* B$_6$MoTa$_2$ (P6/mmm, hexagonal): r2SCAN modulus of the molybdenum nuclear quadrupole coupling e²Qq/h 0.792 MHz, highest Mo NQR frequency 0.237 MHz, zz component of the B electric-field-gradient tensor in its principal axis system -0.25 ×10²¹ V/m², B-site field-gradient asymmetry parameter 0.55, modulus of the boron nuclear quadrupole coupling e²Qq/h 0.249 MHz, highest B NQR frequency 0.131 MHz
* NbTa$_4$W$_4$ (I4/mmm, tetragonal): r2SCAN modulus of the niobium nuclear quadrupole coupling e²Qq/h 2.43 MHz, highest Nb NQR frequency 0.405 MHz, zz component of the W electric-field-gradient tensor in its principal axis system 2.03 ×10²¹ V/m², W-site field-gradient asymmetry parameter 0.67
* BaMn$_2$NdO$_5$ (P4/mmm, tetragonal): r²SCAN+U modulus of the manganese nuclear quadrupole coupling e²Qq/h 1.43 MHz, highest Mn NQR frequency 0.428 MHz
* haydeeite (Cl$_2$Cu$_3$H$_6$MgO$_6$): r²SCAN+U+rVV10 modulus of the chlorine nuclear quadrupole coupling e²Qq/h 7.74 MHz, highest Cl NQR frequency 3.87 MHz
* LaRbSe$_3$Zn (Cmcm, orthorhombic): r²SCAN+rVV10 modulus of the lanthanum nuclear quadrupole coupling e²Qq/h 29.8 MHz, highest La NQR frequency 6.37 MHz, zz component of the Zn electric-field-gradient tensor in its principal axis system -4.62 ×10²¹ V/m², Zn-site field-gradient asymmetry parameter 0.17, modulus of the zinc nuclear quadrupole coupling e²Qq/h 13.6 MHz, highest Zn NQR frequency 4.06 MHz
* Ba$_4$CaMn$_2$MoO$_{12}$ (R3m, rhombohedral): r²SCAN+U modulus of the molybdenum nuclear quadrupole coupling e²Qq/h 1.78 MHz, highest Mo NQR frequency 0.534 MHz
* GaRu$_2$Zr (P4/mmm, tetragonal): r2SCAN modulus of the zirconium nuclear quadrupole coupling e²Qq/h 2.28 MHz, highest Zr NQR frequency 0.683 MHz, zz component of the Ga electric-field-gradient tensor in its principal axis system 3.48 ×10²¹ V/m², Ga-site field-gradient asymmetry parameter 0.00, modulus of the gallium nuclear quadrupole coupling e²Qq/h 14.4 MHz, highest Ga NQR frequency 7.19 MHz
* BiOSbSr$_4$ (Cmcm, orthorhombic): r²SCAN+rVV10 modulus of the antimony nuclear quadrupole coupling e²Qq/h 50.7 MHz, highest Sb NQR frequency 14.4 MHz, zz component of the O electric-field-gradient tensor in its principal axis system 4.00 ×10²¹ V/m², O-site field-gradient asymmetry parameter 0.00, modulus of the oxygen nuclear quadrupole coupling e²Qq/h 2.48 MHz, highest O NQR frequency 0.743 MHz